Calculated properties

[DFT-r2SCAN] amorphous gallium zinc oxide with an atomic Ga:Zn ratio of 2:1, O atom (bonded to 2 Ga and 2 Zn; to 2 Ga and 1 Zn without the defect; 3.01 Å from the defect) at an O vacancy (charge 0; the missing O was bonded to 2 Ga and 1 Zn; nearest metals Ga at 1.6 Å, Zn at 1.8 Å, Ga at 2.3 Å, Ga at 2.5 Å and Zn at 3.4 Å) (remark: such values missed their lab check; a learned potential made the glass): quadrupole coupling C_Q of ¹⁷O = -2.58 MHz, field-gradient asymmetry η = 0.61
[DFT-PBEsol] Ge adatom on Hf(0001) (remark: the same calculation in r2SCAN+rVV10 missed its lab check on barriers): hopping diffusion barrier in the easiest direction = 0.211 eV
[binary-encounter-Bethe (BEB) theory on G0W0 levels//ωB97X-D3(BJ)] gaseous IrCl(CO)3, name: tricarbonylchloroiridium (remark: not checked against measurements): peak total electron-impact ionization cross section = 18.6 Å², electron energy at the peak of the ionization cross section = 80 eV
[DFT-HSE06] wurtzite AlN in P63mc, Na on Al's site, charge +1, spin 3/2, about C3v symmetry, nucleus: Al with 4 N at 1.87 to 1.88 Å, 1.88 Å from the atom with the most spin, mean of 6 alike: quadrupole coupling eQVzz/h of ²⁷Al = 3.72 MHz, field-gradient asymmetry η = 0.81, net spin on the atom (in its Voronoi cell) = -0.003 electrons, net s spin on the atom (in its PAW sphere) = -0.003 electrons, net p spin on the atom (in its PAW sphere) = -0.005 electrons, net d spin on the atom (in its PAW sphere) = 0.004 electrons
[DFT-r2SCAN] wurtzite gallium mononitride in #186, Fe-Li pair (Fe_Ga–Liᵢ), charge 0, Cs symmetry, local vibrational mode: the 3rd highest of 6, in a phonon gap (remark: its lab check passed, but had no case like this): isotope shift of the harmonic wavenumber (⁶Li in place of ⁷Li at the defect's Li) = 20.2 cm-1
[DFT-HSE06] zircon (ZrSiO₄), K incorporated on the Si sublattice (K_Si): distance from the K atom to its nearest neighbour, O (charge +2) = 2.30 Å, displacement of the K atom from the lattice site (charge +2) = 1.41 Å, distance from the K atom to its nearest neighbour, O (charge +1) = 2.28 Å, displacement of the K atom from the lattice site (charge +1) = 1.27 Å, distance from the K atom to its nearest neighbour, O (charge 0) = 2.30 Å, displacement of the K atom from the lattice site (charge 0) = 1.11 Å
[DFT-HSE06] baddeleyite (zirconium(IV) oxide), Cl-Sc pair (Cl_O–Sc_Zr), charge +1, spin 1/2, on the O site with 3 Zr at a mean 2.09 Å, about C1 symmetry, nucleus: O with 2 Zr at 2.18 to 2.26 Å, 1 Sc at 2.30 Å and 1 Cl at 2.40 Å, with the most spin (remark: this charge is never the stable one): isotropic ¹⁷O hyperfine coupling a = -49.1 MHz, axial ¹⁷O hyperfine coupling b (A∥ = a + 2b) = -121 MHz, quadrupole coupling eQVzz/h of ¹⁷O = -13.5 MHz, field-gradient asymmetry η = 0.11, net spin on the atom (in its Voronoi cell) = 0.793 electrons, net s spin on the atom (in its PAW sphere) = 0.012 electrons
[ωB97X-D3(BJ)] transition state for the gas-phase protolysis reaction BI₂CH₃ + HI → BI₃ + CH₄, singlet pathway: B-C distance (breaking bond) = 1.71 Å, B-C Mayer bond order (breaking bond) = 0.85, H-I distance (breaking bond) = 1.86 Å, H-I Mayer bond order (breaking bond) = 0.46, B-I distance (forming bond) = 2.45 Å, B-I Mayer bond order (forming bond) = 0.68